First-principles data

Within r2SCAN+U, TiCrO4 (I-4, No. 82) is found to have a theoretical density of 4.54 g cm⁻³ and an E_hull (compound itself excluded from the hull) of 49 meV per atom.

zirconium fluoride (I41/amd, No. 141) was studied in r2SCAN+rVV10, where its theoretical density equals 4.67 g cm⁻³ and its atomisation energy per atom equals 5.94 eV/atom. When ZrF4 (C2/c) is measured, the cohesive energy is 5.85 eV per atom (heats of formation). When ZrF4 (monoclinic, C2/c) is measured, the density is 4.54 g/cm³.

Ru3YP4 (P-6m2, No. 187) was studied in r2SCAN+rVV10, where its theoretical density equals 6.77 g cm⁻³, its E_hull (compound itself excluded from the hull) equals 317 meV per atom, its atomisation energy per atom equals 5.49 eV/atom and its DOS at EF equals 0.56 per eV per atom.

ScPtGe2As5 (P-1) was studied in r2SCAN+rVV10, where its theoretical density equals 6.52 g cm⁻³, its E_hull (compound itself excluded from the hull) equals 53 meV per atom, its atomisation energy per atom equals 4.28 eV/atom and its DOS at EF equals 0.05 per eV per atom.

Within r²SCAN, ScAlSiO5 (P-1) is found to have a theoretical density of 3.29 g cm⁻³, an E_hull (compound itself excluded from the hull) of 53 meV per atom and an atomisation energy per atom of 6.66 eV/atom.

Cr2GeO5 (P-1, No. 2) was studied in r2SCAN+U+rVV10, where its theoretical density equals 5.10 g cm⁻³ and its E_hull (compound itself excluded from the hull) equals 13 meV per atom.

VO2 (Cmcm) was studied in r2SCAN+U, where its theoretical density equals 3.86 g cm⁻³. Experiment gives VO2 (P21/c) a density of 4.65 g/cm³ (specific gravity).

Within r²SCAN, Be13Si3B6C2 (P1, No. 1) is found to have a theoretical density of 2.47 g cm⁻³, an E_hull (compound itself excluded from the hull) of 62 meV per atom and an atomisation energy per atom of 4.88 eV/atom.